First-principles data

Va$_\text{Bi}^{0}$ (next to 6 Au and 1 Ge) in monoclinic Au$_4$GeBi$_2$ in P2$_1$/m (supercell size: 28 atoms) was studied in DFT-PBEsol, where its density of states within about 0.4 eV of the Fermi level equals 0.406 states/eV per atom.
PtAl3 in Pnma was studied in mBEEF (remark: doubtful), where its density of states within about 0.4 eV of the Fermi level equals 0.236 states/eV per atom.
Within HISS, hexagonal WAl$_5$ in P6$_3$22 is found to have a density of states within about 0.4 eV of the Fermi level of 0.140 states/eV per atom.
Within r2SCAN+D4, monoclinic ordered Ag$_2$Zn$_{0.5}$Cd$_{0.5}$AlTe$_4$ in C2 is found to have a density of states within about 0.4 eV of the Fermi level of 0.505 states/eV per atom and an energy of mixing from Ag2ZnAlTe4 and Ag2CdAlTe4 in the I-4 structure of 1.464 meV/atom.
Within DFT-PBEsol, triclinic Zr$_3$Ti$_5$PN$_7$ in P1 (close dopant pair) is found to have a density of states within about 0.4 eV of the Fermi level of 0.430 states/eV per atom.
Within DFT-HSE06, Va$_\text{Ag}^{0}$ (site 2 of 3) in tetragonal Ba$_2$Ag$_4$InSn$_3$ in P$\bar{4}$m2 (supercell size: 30 atoms) is found to have a density of states within about 0.4 eV of the Fermi level of 0.466 states/eV per atom.
monoclinic Ni$_8$CuAu in C2/m was studied in DFT-r2SCAN, where its density of states within about 0.4 eV of the Fermi level equals 1.096 states/eV per atom, its spin polarisation near the Fermi level equals -71.96 %, its shear modulus (Hill average) equals 80.67 GPa, its Young's modulus (Hill average) equals 213.2 GPa, its largest spin moment on one atom equals 0.801 μB and its energy of mixing from Ni4Cu and Ni4Au in the Immm structure equals 0.940 meV/atom.
Within DFT-PBEsol, Co$_\text{Rh}$ (9-fold site) in hexagonal Rh$_2$Al$_5$ in P6$_3$/mmc (substitution level 1/8) is found to have a density of states within about 0.4 eV of the Fermi level of 0.193 states/eV per atom.
P substituting for Se in CoSe in R3m (1 in 15) was studied in r2SCAN+SOC, where its density of states within about 0.4 eV of the Fermi level equals 0.677 states/eV per atom.
A neutral Mo vacancy in Mo2P3 in P-6m2 (35-atom cell) was studied in HISS, where its density of states within about 0.4 eV of the Fermi level equals 0.210 states/eV per atom.
tetragonal ThAsS in P4/nmm was studied in MS2 (remark: doubtful), where its density of states within about 0.4 eV of the Fermi level equals 0.382 states/eV per atom.
Within DFT-r2SCAN, Se substituting for S (next to 4 Ni) in CoNi5S8 in F-43m (12.5% Se) is found to have a density of states within about 0.4 eV of the Fermi level of 0.549 states/eV per atom.